Formula; Space group; Case; Method; Remark; Result; experiment
3R-WS₂; -; -; rVV10; -; theoretical smallest direct gap 1.946 eV; smallest direct gap 2.06 eV (3R, 77 K, A exciton transition energy, exciton binding not added)
Fe₃Co₂; R3̄m; -; SevenNet-0 (machine-learned potential); -; volume 11.3 Å³/atom; -
Ge2Sb2Te5; Cm; -; PBEsol; -; mean distance from Sb to its 6 nearest neighbours 3.037 Å; -
GeO; P4/nmm; neutral Ge vacancy, 32-atom cell, Ge-rich; r2SCAN+rVV10; doubtful: the cell's symmetry or starting geometry may have kept it from a lower structure; formation energy 1.30 eV; -